Calculations on the reaction CH3NH* → CH2NH* + H* on Si-terminated C49-TiSi2(021) (axes a < c < b) with RPBE//rev-vdW-DF2 (remark: not checked against measurements; the surface itself rearranges) yield a reaction energy (each species adsorbed separately) of 0.75 eV.
With rev-vdW-DF2, we obtain for *CH₃NC(CH₃)NCH → *CH₃NC(CH₃)NC + *H over Ru(10-15) (remark: not checked against measurements) a reaction energy (each species adsorbed separately) of -0.46 eV.
With optB88-vdW//rev-vdW-DF2, we obtain for *MoO(OH) → *MoO₂ + *H over Mo(111) (remark: this method puts whole depositions too far uphill) a reaction energy (each species adsorbed separately) of -0.73 eV.
With r2SCAN+rVV10//rev-vdW-DF2, we obtain for CH₂CHCH₂O* + O* → CH₂CHCHO* + OH* on Rh(111) (remark: not checked against measurements; the slab's lower magnetic state isn't used) a reaction energy (each species adsorbed separately) of -0.48 eV.
With r2SCAN+rVV10, we obtain for the reaction BCl3(g) → BCl2* + Cl* (dissociative adsorption) at the two atoms of one dimer (bare Ge and bare Ge) on otherwise hydrogen-terminated Si(001) 2x1 surface (2.36 nm² cell) (remark: not checked against measurements) a reaction energy (from the separated reactants to the product) of -1.63 eV.
With RPBE//rev-vdW-DF2, we obtain for the reaction Mo(CO)* → Mo* + CO* on Si-terminated Mo5Si3(110) (remark: this method puts whole depositions too far uphill) a reaction energy (each species adsorbed separately) of 0.61 eV.
Calculations on the etch step *NbOF2 + *F → NbOF3(g) (the Nb is an adatom, and takes F from the terrace) on Nb(110) with 0.8×10¹⁴ F/cm² on its terrace (1.23 nm² cell) with RPBE//r2SCAN+rVV10 (remark: not checked against measurements; its electronic state is in doubt) yield a reaction energy (to the separated products) of 1.82 eV, a reaction energy (to the adsorbed products, before desorption) of 0.59 eV and a reaction energy (to the adsorbed product in its lowest form found) of 0.17 eV.
With ωB97M-V//r2SCAN+rVV10, we obtain for the reaction O-H* + HfCl4 → O-HfCl3* + HCl at a full inhibitor layer of aniline (bound by aniline + OH* → C6H6N* + H2O; 4.2 per nm²), less one molecule per cell, on OH-terminated amorphous HfO₂ (6.7 OH nm⁻²) (1.19 nm² cell) (remark: not checked against measurements; one patch of a glass that a learned potential made) a reaction energy (from the separated reactants to the separated products) of -0.98 eV.
With r2SCAN+rVV10, we obtain for the reaction C2H5S* → C2H4 + SH* at a full inhibitor layer of diethyl sulfide (bound by Et2S → C2H5S* + C2H5*; 2.7 per nm²) on bare W(110) slab (1.48 nm² cell) (remark: this method missed its lab check on layers' densities and losses) a reaction energy (to the separated products) of 1.66 eV.
Calculations on CCHCC(ads) → CHC(ads) + C2(ads) on Ir(211) with rev-vdW-DF2 (remark: not checked against measurements) yield a reaction energy (each species adsorbed separately) of -0.91 eV.
With r2SCAN+rVV10, we obtain for the reaction Mo(PhEt)2 → Mo(PhEt)* + PhEt (with further changes of bonds; Mo(PhEt)2 = bis(ethylbenzene)molybdenum) on Si(100) (2×1) reconstructed surface with every dimer atom capped by one H (1.18 nm² cell) (remark: not checked against measurements; a structure isn't fully relaxed; other bonds change too) a reaction energy (from the separated reactants to the separated products) of -0.41 eV.
With RPBE//rev-vdW-DF2, we obtain for dissociation of adsorbed CH₂CCH₂ into CH₂CCH* and H* on Al-terminated θ-CuAl₂(001) (remark: not checked against measurements) a reaction energy (each species adsorbed separately) of 0.30 eV.
Calculations on the reaction [C4H7O2]* + Mo(CO)6 → [C4H7O2]Mo(CO)5* + CO at a full inhibitor layer of butanoic acid (bound by nPrCOOH + OH* → C4H7O2* + H2O; 3.4 per nm²) on OH-terminated amorphous SiO₂ (4.1 OH nm⁻²) (1.45 nm² cell) with HSE06-D3(BJ)//r2SCAN+rVV10 (remark: not checked against measurements; one patch of a glass that a learned potential made; the slab has a lower form) yield a reaction energy (from the separated reactants to the adsorbed products) of 0.27 eV.
With optB88-vdW//rev-vdW-DF2, we obtain for CH₂NC(CH₃)NCH* ⟶ CH₂NC(CH₃)NC* + H* at the Ni-terminated (100) facet of δ-phase Ni₂Si (lattice constants b < a < c) (remark: not checked against measurements) a reaction energy (each species adsorbed separately) of 0.25 eV.
With r2SCAN+rVV10, we obtain for the reaction N-H* + MoO2Cl2 → N-MoO2Cl* + HCl (first ligand exchange) on TiN(111), with a full layer of NH in the places of the next N (0.93 nm² cell) (remark: not checked against measurements; other bonds change too) a reaction energy (from the separated reactants to the adsorbed products, before desorption) of -1.24 eV.
With rev-vdW-DF2, we obtain for Si₃H₈* → SiH₃SiH₂* + SiH₃* over the Si-terminated (011) facet of IrSi (b < a < c) (remark: not checked against measurements; an adsorbate has partly split) a reaction energy (each species adsorbed separately) of -3.02 eV.